When Sc5Zn2Ga5 in No. 71 is calculated with r²SCAN, the volume-normalized absorption cross section of a small nanosphere in water (400–700 nm) is 14 μm²/μm³ and the volume-normalized absorption cross section of a small nanosphere in water (700–1350 nm) is 4.0 μm²/μm³.
We ran r²SCAN on NbMoCo in No. 70 and found that its volume-normalized absorption cross section of a small nanosphere in water (400–700 nm) is 9.1 μm²/μm³ and its volume-normalized absorption cross section of a small nanosphere in water (700–1350 nm) is 3.2 μm²/μm³.
We ran r2SCAN+rVV10 on NaTlOsCl6 in No. 5 and found that its valence-band separation Ev1 − Ev2 within the VBM spin channel is 0.44 eV.
When Pb(BF4)2 in No. 12 is calculated with r2SCAN with spin–orbit coupling, the spin splitting of the valence band is 0.00 meV, the linear spin-splitting coefficient for holes is 0.00 eV Å, the spin-splitting energy ΔE (CB) is 0.00 meV and the spin-splitting parameter α of the conduction band is 0.00 eV Å.
We ran r²SCAN on Cs2Hg3F8 in C2/m and found that its electron effective mass for density of states calculations is 0.70 mₑ, its Nc at 300 K is 1.5e+19 cm^-3, its energy separation to the next conduction band is 2.19 eV, its mh* is 6.9 mₑ, its m*_DOS,h is 9.0 mₑ and its effective valence band density of states (300 K) is 6.7e+20 cm^-3.
We ran r2SCAN+rVV10 on Y4GaTeSe2 in P2/m and found that its DOS(EF) (with SOC) is 0.42 per eV per atom.
When MnFeIrGa in No. 216 is calculated with r2SCAN with spin–orbit coupling, the local orbital moment on Mn for spin quantisation along the a axis is 0.039 Bohr magnetons, the local orbital moment on Fe for spin quantisation along the a axis is 0.058 Bohr magnetons, the local orbital moment on Ir for spin quantisation along the a axis is 0.044 Bohr magnetons and the local orbital moment on Ga for spin quantisation along the a axis is 0.005 Bohr magnetons.
We ran r2SCAN+rVV10 on C7H11N3O2S in P-1 and found that its me* (3° from [100]) is 4.5 mₑ and its electron effective mass m* along a direction tilted 3° from the reciprocal axis b* is 36 mₑ.
We ran r²SCAN on ordered Mg2PdGe0.5Si0.5 in No. 187 and found that its ε2^inter(0.5 eV) is 21, its ε2^inter(0.75 eV) is 16, its ε2^inter(1 eV) is 11, its ε2^inter(1.25 eV) is 13, its ε2^inter(1.5 eV) is 18 and its ε2^inter(2 eV) is 21.
When LiSiBO4 in No. 82 is calculated with r²SCAN, the electron effective mass for density of states calculations is 0.57 mₑ, the Nc at 300 K is 1.1e+19 cm^-3, the energy separation to the next conduction band is 1.50 eV, the mh* is 3.0 mₑ, the m*_DOS,h is 7.8 mₑ and the effective valence band density of states (300 K) is 5.5e+20 cm^-3.
When Ca2La2Rh3 in R-3m is calculated with r²SCAN, the volume is 24.3 Å³ per atom.
When RbNaTlF3 in No. 11 is calculated with r²SCAN, the average net Bader charge per Rb atom is 0.89 e, the average net Bader charge per Na atom is 0.89 e, the average net Bader charge per Tl atom is 0.78 e and the average net Bader charge per F atom is -0.85 e.
When Ca4PdGe3 in No. 25 is calculated with r²SCAN, the E_form is -0.72 eV per atom.
We ran r2SCAN+rVV10 on Ba2ScNpS6 in P21/c and found that its effective hole mass mh along the reciprocal axis a* is 5.3 mₑ and its mh* (∥ c) is 6.9 mₑ.
We ran r²SCAN on ordered Rb1.5Na0.5BO3 in No. 164 and found that its average volume of rubidium atoms by Bader partitioning is 26.4 Å³, its average volume of sodium atoms by Bader partitioning is 9.0 Å³, its average volume of boron atoms by Bader partitioning is 1.6 Å³ and its average volume of oxygen atoms by Bader partitioning is 19.1 Å³.
We ran r²SCAN on Y4Co3Al16 in No. 123 and found that its ε2^inter(3 eV) is 18 and its ε2^inter(5 eV) is 9.8.